Simulation summary

Q: What does DFT-r2SCAN give for an O atom (bonded to 1 In and 3 Zn; 3.84 Å from the defect) at interstitial H (charge +1; as a hydroxyl; nearest metals Zn at 2.2 Å, Ga at 2.4 Å, Zn at 2.6 Å, Zn at 2.7 Å and In at 2.7 Å) in amorphous InGaZnO4 (cooled at 270 K/ps) (remark: such values missed their lab check; a learned potential made the glass)?
A: The oxygen-17 quadrupolar coupling C_Q is 1.64 MHz and the η (EFG) is 0.24.